First-principles data

amorphous indium zinc oxide with an atomic In:Zn ratio of 2:1, O atom (bonded to 2 In and 2 Zn; 2.79 Å from the defect) at an O vacancy holding two H (charge +2; as one H on metal and a hydroxyl; the missing O was bonded to 2 In and 2 Zn; nearest metals In at 2.0 Å, Zn at 2.1 Å, In at 2.7 Å, Zn at 3.3 Å and Zn at 3.4 Å); r²SCAN (remark: such values missed their lab check; a learned potential made the glass); C_Q(¹⁷O): -2.02 MHz; asymmetry parameter η of the electric field gradient tensor: 0.49
wurtzite CoO(0001) with 5.7 bridging OH per nm² (a model of cobalt's native oxide), MoOF4 adsorbed, 1.40 nm² cell, gas at 10 Pa; transition-state theory on r2SCAN+rVV10 (remark: not checked against measurements; includes a rearrangement of the surface); log10 θ_mol,eq (fractional, non-reactive) at 250 °C: 0.0
gas-phase reaction SiCl2(NH2)2 → SiCl(NH2)2 + Cl; ωB97M-V//PBE0-D3(BJ); bond strength as the dissociation enthalpy at T = 298 K: 490.9 kJ/mol; reaction Gibbs energy, Δ_rG, at T = 298 K and p = 1 bar: 447 kJ/mol; reaction Gibbs energy, Δ_rG, at T = 500 K and p = 1 bar: 417 kJ/mol; reaction Gibbs energy, Δ_rG, at T = 700 K and p = 1 bar: 387 kJ/mol
gaseous FeH2(CO), name: carbonyldihydridoiron; r2SCAN-D4//ωB97X-D3(BJ) (remark: not checked against measurements; a ground state's spin is unsure); vertical ionization potential: 8.87 eV; adiabatic ionization potential with rearrangement of the cation: 6.55 eV; EA_ad: 2.11 eV
amorphous InGaZnO4 (cooled at 270 K/ps), O atom (bonded to 3 In and 1 Zn; 2.64 Å from the defect) at interstitial H (charge -1; as H on metal; nearest metals In at 1.8 Å, Zn at 2.1 Å, In at 2.8 Å, Ga at 3.1 Å and Zn at 3.3 Å); r²SCAN (remark: such values missed their lab check; a learned potential made the glass; usually not the lowest form at this charge; includes a lasting rearrangement of the glass); C_Q(¹⁷O): -3.43 MHz; asymmetry parameter η of the electric field gradient tensor: 0.58
θ-Al2O3, F atom occupying an O lattice site (F_O), charge 0, spin 1/2, on the O site with 3 Al at a mean 1.79 Å, about Cs symmetry, nucleus: O with 3 Al at 1.75 to 1.87 Å, 1.75 Å from the atom with the most spin, mean of 2 alike; DD-PBE0 on HSE06 geometries (remark: this charge is never the stable one); isotropic part of the ¹⁷O hyperfine tensor: -68.7 MHz; ¹⁷O anisotropic hfi parameter (A∥ − a)/2: -6.40 MHz; nuclear quadrupole coupling constant of ¹⁷O: 2.68 MHz; net spin within the atom's Voronoi cell: 0.052 electrons
a-Si:H supercell of composition H12Si108 (hydrogen atomic fraction 10%), reaction Si-Si + H2 → Si-H + H-Si of one molecule with one Si-Si bond, at one 2.33 Å bond picked as typical, with the attacked Si bonded to 4 Si, and the leaving Si to 4 Si at angles of 89°, 111° and 134° to the bond; PBE0-D3(BJ) on r2SCAN+rVV10 geometries (remark: a learned potential made the glass); theoretical zone-center band gap of the bare supercell before adding the molecule: 2.33 eV; theoretical Γ-point band gap of the supercell in the pre-reaction complex: 2.33 eV; theoretical supercell bandgap at the Γ point in the transition state: 2.17 eV; theoretical supercell band gap at Γ in the product state: 2.37 eV
amorphous In-Ga oxide (In:Ga = 1:2), Ga atom (bonded to 5 O at 1.86 to 2.08 Å), defect-free, quenched sample 2; LAK on r2SCAN geometries (remark: such values missed their lab check; a learned potential made the glass); ⁷¹Ga NMR quadrupolar coupling parameter C_Q: -15.7 MHz
gas-phase DI process e⁻ + MoF2(NH2) → 2e⁻ + MoF2⁺ + NH2; CCSD(T)//ωB97X-D3(BJ) (remark: not checked against measurements); reaction threshold energy from thermochemistry at 0 K: 12.61 eV
Ge, substitutional O (O_Ge), at the measured lattice, charge -2, Cs symmetry, local vibrational mode: the 2nd highest of 2; PBEsol; harmonic vibrational frequency (64-site supercell, single k-point): 292 cm⁻¹
N2H4* → NH2NH* + H* on Ru(0001) precovered with 5.9 NH/nm², 1.02 nm² cell; harmonic transition-state theory on RPBE//rev-vdW-DF2 (remark: any barrier to entering the layer is left out); log₁₀ of the reaction probability per gas-surface collision at 300 °C, without blocking by the layer: -7.0
the reaction ring-C6* → chain-C6* on Al/Sc-terminated Al3Sc(111), chain-C6: a chain of bare carbon atoms, ring-C6: a ring of bare carbon atoms; rev-vdW-DF2; TS bond distance of the cleaving C–C bond: 2.19 angstrom; transition-state imaginary-mode wavenumber with immobile slab atoms, sign dropped: 432 cm⁻¹; transition-state net Bader charge of the adsorbate: -4.21 e; E_ZPE(TS) − E_ZPE(IS): -0.10 eV
tetragonal TiAlN2 (space group I41/amd), vacancy-assisted diffusion of substitutional Pt on N sites, an ordered alloy; RPBE on r2SCAN geometries (remark: the same calculation in r2SCAN missed its lab check; diffusion in real samples may be far faster); equilibrium-vacancy diffusion activation energy with the chemical potential set by N2: 5.45 eV
gaseous NiH(EtCp); ωB97X-D3(BJ); permanent dipole moment: 1.80 D
gas-phase dissociative ionization e⁻ + HfBr(NMe2) → Hf(NMe2) + Br⁺ + 2 e⁻; r2SCAN-D4//ωB97X-D3(BJ) (remark: not checked against measurements; includes a large, rough spin-orbit shift; the spin-orbit correction may lower a closed shell slightly too much); reaction threshold energy from thermochemistry at 0 K: 16.48 eV
low-cristobalite SiO2(101) with 4.9 single silanol groups per square nanometre, reaction O-SiMe2(NMe2)* + H2O → O-SiMe(NMe2)(OH)* + CH4 (co-reactant's ligand exchange; following O-H* + SiMe2(NMe2)2 → O-SiMe2(NMe2)* + HNMe2; the grafted Si is bonded to one O of the surface), 1.63 nm² cell; rev-vdW-DF2//r2SCAN+rVV10 (remark: not checked against measurements); pre-reaction adsorption energy, negative when bound: -0.69 eV; overall reaction energy, from separated reactants to separated products: -0.99 eV; reaction energy from separated reactants to separated products, best site found: -1.27 eV; reaction energy to the adsorbed product state, referenced to the separated reactants, before desorption: -1.14 eV; energy of desorption of the gaseous product: 0.16 eV
acidic Ge–Si hydrolysis (cluster: GeH2(SiH3)-SiH3, model for: SiGe, etchant: aq. H3O⁺), 3 further explicit waters, etchant at 1 mol/L, direct path with no adduct; PBE0-D3(BJ)/SMD//B3LYP-D4 (remark: this method missed its lab check; ωB97M-V's barriers for Ge and SiGe are far above those from measured etch rates); free energy of activation ΔG_act (25 °C, max. rise from reactants or any prior minimum): 198.6 kJ/mol; log10 of the per-bond transition state theory rate in s⁻¹ at 25 °C in 1 M etchant: -22.0
gaseous TeS, name: tellurium monosulfide; r2SCAN-D4//ωB97X-D3(BJ) (remark: the singlet is spin-contaminated, so the true gap is probably about twice this); singlet–triplet electronic energy gap (E_S − E_T): 0.24 eV
In-Ga-Zn oxide (amorphous, 3:1:2 metal atomic ratio), O atom (of a hydroxyl; neighbours In at 2.21 Å (which has 5 O), In at 2.26 Å (6 O), In at 2.37 Å (6 O); H at 0.966 Å; 0.97 Å from the defect) at interstitial H (charge +1; as a hydroxyl; nearest metals Ga at 2.7 Å, In at 2.8 Å, In at 2.8 Å, In at 2.8 Å and Zn at 2.9 Å); r²SCAN (remark: such values missed their lab check; a learned potential made the glass; includes a lasting rearrangement of the glass); C_Q(¹⁷O): -6.91 MHz; asymmetry parameter η of the electric field gradient tensor: 0.17
CH2C(O)CHC(CH2)O* → CH2C(O)CHC(CH)O* + H* on Rh(111); optB88-vdW//rev-vdW-DF2 (remark: the same calculation in rev-vdW-DF2 missed its lab check); reaction barrier measured from the adsorbed reactant: 1.20 eV
interstitial H in amorphous In-Ga oxide (In:Ga = 1:5), mean over sites, Fermi level at the conduction band minimum, against ½H2; r²SCAN (remark: a learned potential made the glass; not checked against measurements; some of its traps are shallow in r2SCAN, and may ionise in a larger cell); defect formation energy, q = -1: 0.74 eV
the gas-phase ligand exchange Ir(acac)(CO)2 + Al(C2H5)3 → Ir(C2H5)(CO)2 + Al(C2H5)2(acac), acac: acetylacetonate; PBE0-D3(BJ)//ωB97X-D3(BJ) (remark: not checked against measurements); activation enthalpy at 298 K relative to the separated reactants on the singlet surface: -12.6 kJ/mol
orthorhombic TiSi (space group Pnma), O interstitial migration, in the fastest direction, along [010], under 1 bar of O2, as if the solution stayed dilute and no compound formed; r2SCAN + harmonic transition-state theory (remark: not checked against measurements; beyond the dilute limit, so only a formal value); log₁₀[Φ/(atoms m⁻¹ s⁻¹)] at 100 °C: 25.9; log₁₀[Φ/(atoms m⁻¹ s⁻¹)] at 400 °C: 22.2; log₁₀[Φ/(atoms m⁻¹ s⁻¹)] at 800 °C: 20.5
InGaZnO4 (space group R3m) doped with 3.1×10²¹ cm⁻³ Zr on 25% of the Zn sites, crystal with Ga and Zn in separate layers, periodic array of neutral dopants, at the undoped r2SCAN lattice, no spin-orbit coupling; LAK on r2SCAN geometries (remark: the same calculation in HSE06 missed its lab check); free-carrier optical mass for light polarised along c (rigid-band host, equal electron concentration): 1.04 m0; optical mass tensor component normal to c for undoped host bands rigidly filled to the same electron density: 0.694 m0
Zr-substituted In2O3 (Ia-3, 3.12% of In atoms replaced, dopant density 9.5×10²⁰ cm⁻³), periodic array of neutral dopants, site beside 6 O, at the undoped r2SCAN lattice, site symmetry 2, no spin-orbit coupling; TASK on r2SCAN geometries (remark: not checked against measurements; another form is close in energy, and other methods may prefer it); impurity scattering potential for electrons (rms matrix element times cell volume) at q = 0.62 Å⁻¹ and 1.21 eV from the conduction band edge: 46 eV Å³
2.7 nm⁻² HF adsorbed on β-Si3N4(0001) with 6.0 nm⁻² NH2 and 6.0 nm⁻² NH, 1.50 nm² cell; r2SCAN+rVV10; number of cleaved back bonds in the supercell: 0.0
reaction of MoO2F2 with SiHCl3 to form MoO2(SiCl3)F and HF in the gas phase; PW6B95-D3(BJ)//ωB97X-D3(BJ) (remark: not checked against measurements; a species has a lower, rearranged form); 298 K reaction enthalpy: 112.1 kJ/mol
gas-phase Si2H6 oxidative addition at (acac)Rh(COD) forming (acac)Rh(SiH3)2(COD), acac: acetylacetonate, cod: 1,5-cyclooctadiene; PW6B95-D3(BJ)//ωB97X-D3(BJ) (remark: the same calculation in ωB97M-V missed its lab check on activation energies); activation enthalpy at 298 K relative to the separated reactants on the singlet surface: 35.5 kJ/mol
bare CoSi2(111), ending in a Si-Co-Si trilayer, O atom (bonded to 3 Si of the surface) of reacted O3 (split into 2 × O (on Si) and O (on Co and Si)), coverage 0.91 per nm²; RPBE ΔSCF on r2SCAN+rVV10 geometries (remark: not checked against measurements; other products may be lower); core-level O 1s binding-energy shift (relative to O bonded to 2 O in gaseous O3, after adding the adsorbate-free surface's work function): -10.73 eV
bare wurtzite ZnO(10-10), reaction ZnCl2(py)* + 2 H* (on O) → Zn vacancy holding 2 H + ZnCl2(py)(g) (py = pyridine) at a top Zn atom (originally bonded to 3 O), 1.34 nm² cell; rev-vdW-DF2//r2SCAN+rVV10 (remark: not checked against measurements; a state may be metastable); ΔE_des of the etch product: 2.71 eV
porous methylated silica glass (SiCOH) containing two CH3 groups per three Si (modeled by Si27C18O45H54), reaction Si-O + HF → Si-F + H-O of one molecule with one Si-O bond, at one 1.64 Å bond picked for a low transition state, with the attacked Si bonded to 3 O and 1 C, and the leaving O to 2 Si at an angle of 128° to the bond; r2SCAN on r2SCAN+rVV10 geometries (remark: barely checked against measurements; the glass is a bond-switching model; probably about 0.2 eV too low, to judge by coupled cluster on molecules); energy of the transition state with respect to the separated reactants (free molecule and glass): 0.75 eV; barrier height from the molecule's lowest-energy configuration adjacent to the bond: 1.03 eV
amorphous Ta2O5 with 4.7 OH groups per square nanometer, reaction O-H* + AlMe2Cl → O-AlMeCl* + CH4 (first ligand exchange), 1.27 nm² cell; r2SCAN+rVV10 (remark: this method missed its lab check on barriers; one patch of a glass that a learned potential made); transition state energy with respect to the isolated reactants: -1.64 eV; reverse barrier height with respect to the products in their adsorbed state: 0.70 eV